[LC-ωPBE] Zn4SeTe3 (P3m1), neutral Te-on-Se antisite, 32-atom cell: calculated widest band gap in the vicinity of the Fermi level = 6.223 eV, calculated HOMO-LUMO gap = 6.223 eV
[r²SCAN] lithium hexafluorotitanate (Li₂TiF₆) (P3̄1m), V(F)⁰ defect, 27-atom cell, from the pure elements: defect formation energy = 5.32 eV
[r²SCAN] La3IrNi2Sn3 (P-62m), (10-10) surface, 6.4 Å film: surface energy σ = 1.15 J/m2
[MACE-MPA-0 (machine-learned potential)] Ag3Sb (P63/mmc): VRH shear modulus G = 17.51 GPa, aggregate Young's modulus Y (VRH) = 48.61 GPa, C11 = 94.26 GPa, C12 = 63.30 GPa, C13 = 60.15 GPa, C33 = 97.30 GPa
[MS-B86bl] Mg₂Pt₃Zr (P4/mmm), V(Pt)⁰ defect (next to 4 Mg, 4 Pt and 4 Zr), 24-atom cell, from the pure elements (remark: doubtful: it includes the strain energy of another functional's geometry): defect formation energy = 2.47 eV
[optB88-vdW] Co₂Ga₂Sr(100) (P4/nmm), 4.2 Å film: calculated energy band gap = 0.00 eV
[GGA-PBEsol] BaIrRhSi2 (I-4m2), (100) surface, 6.1 Å film: density of states within about 0.2 eV of the Fermi energy = 0.538 states/eV per atom
[MS-B86bl] InLa₆Pb₂ (P6̄2m) (remark: doubtful: it includes the strain energy of another functional's geometry): enthalpy of formation = -0.51 eV/atom